crystal	system	theory	remark	result
SiH2Cl adsorbed on Si-terminated tetragonal MoSi2(112) precovered with 1.8 C6H6 per nm²	1.65 nm² cell	rev-vdW-DF2	this method missed its lab check on clean surfaces	reaction energy to form it from the gases SiH4, HCl and H2 -1.54 eV
Al(C2H5)2Cp adsorbed on Al/Ru-terminated RuAl(110)	-	RPBE//rev-vdW-DF2	the same calculation in rev-vdW-DF2 missed its lab check; an adsorbate's ring lies on the surface, and has nearly left its metal	formation energy (against Al(C2H5)2Cp(g)) -0.87 eV; E_f [reference phases: Al(s), CH4(g), H2(g)] 8.87 eV
HCO adsorbed on a (111) iridium surface already carrying 1.9 acetylacetonate groups per square nanometer	1.61 nm² cell, acac: acetylacetonate	optB88-vdW//rev-vdW-DF2	the same calculation in rev-vdW-DF2 missed its lab check on clean surfaces	reaction energy to form it from the gases CH4, H2O and H2 1.05 eV
Si-terminated CoSi2(111) with 6.1 H per nm² preadsorbed plus a further adsorbed H atom	slab area 1.49 × 10⁻¹⁴ cm² per cell	r²SCAN+rVV10//rev-vdW-DF2	the same calculation in rev-vdW-DF2 missed its lab check on clean surfaces	reaction energy of formation from gaseous H2 -0.32 eV